Simulation summary

ZnIrMnTi [F$\bar{4}$3m, No. 216]; r2SCAN; sizes of spin moments (with spin-orbit coupling, Ti) 0.33 μB; sizes of spin moments (with spin-orbit coupling, Mn) 3.81 μB; sizes of spin moments (with spin-orbit coupling, Ir) 0.28 μB; net spin moment (with spin-orbit coupling) 3.70 μB per formula unit
PuAg$_{2}$SrCl$_{8}$ [P$\bar{1}$, No. 2]; r2SCAN+rVV10; sizes of spin moments (with spin-orbit coupling, Pu) 3.81 μB
LiHgPd2F8 [C2/m]; r2SCAN; sizes of spin moments (with spin-orbit coupling, Pd) 0.31 μB
Al$_{3}$HfSc$_{5}$ [P6$_{3}$/mcm, No. 193]; r2SCAN; sizes of spin moments (with spin-orbit coupling, Hf) 0.31 μB; net spin moment (with spin-orbit coupling) 0.90 μB per formula unit
MoTl$_{2}$I$_{6}$ [R$\bar{3}$, No. 148]; r2SCAN+U+rVV10; sizes of spin moments (with spin-orbit coupling, Mo) 2.44 μB; net spin moment (with spin-orbit coupling) 2.18 μB per formula unit
Np$_{2}$MnCl$_{8}$ [C2/m, No. 12]; r2SCAN+U+rVV10; sizes of spin moments (with spin-orbit coupling, Mn) 4.50 μB; sizes of spin moments (with spin-orbit coupling, Np) 3.54 μB
Pt$_{2}$Pd$_{9}$Co [P4/mmm, No. 123]; r2SCAN; sizes of spin moments (with spin-orbit coupling, Co) 2.35 μB; sizes of spin moments (with spin-orbit coupling, Pt) 0.32 μB; net spin moment (with spin-orbit coupling) 5.67 μB per formula unit
NpAg$_{2}$Na$_{2}$S$_{4}$ [C2/m, No. 12]; r2SCAN; sizes of spin moments (with spin-orbit coupling, Np) 2.80 μB
GaIrRhFe [F$\bar{4}$3m, No. 216]; r2SCAN; sizes of spin moments (with spin-orbit coupling, Fe) 3.39 μB; sizes of spin moments (with spin-orbit coupling, Rh) 0.65 μB; sizes of spin moments (with spin-orbit coupling, Ir) 0.58 μB; net spin moment (with spin-orbit coupling) 4.57 μB per formula unit
Heusler InAu$_{2}$Gd; r2SCAN; sizes of spin moments (with spin-orbit coupling, Gd) 7.05 μB
TaMn$_{2}$Si [Fm$\bar{3}$m, No. 225]; r2SCAN; sizes of spin moments (with spin-orbit coupling, Mn) 0.64 μB; sizes of spin moments (with spin-orbit coupling, Ta) 0.17 μB; net spin moment (with spin-orbit coupling) 1.00 μB per formula unit
PuCuSrSe$_{4}$ [P2$_{1}$/m, No. 11]; r2SCAN; sizes of spin moments (with spin-orbit coupling, Pu) 4.30 μB; net spin moment (with spin-orbit coupling) 4.07 μB per formula unit
NaEuW2O8 [I-4]; r2SCAN; sizes of spin moments (with spin-orbit coupling, Eu) 5.95 μB; net spin moment (with spin-orbit coupling) 5.98 μB per formula unit
Pu$_{2}$SrH$_{8}$ [C2/m, No. 12]; r2SCAN; sizes of spin moments (with spin-orbit coupling, Pu) 4.06 μB
KNaTaCl6 [P-31c]; r2SCAN+rVV10; sizes of spin moments (with spin-orbit coupling, Ta) 0.54 μB; net spin moment (with spin-orbit coupling) 0.98 μB per formula unit
YbRbS$_{2}$ [R$\bar{3}$m, No. 166]; r2SCAN+rVV10; sizes of spin moments (with spin-orbit coupling, Yb) 0.70 μB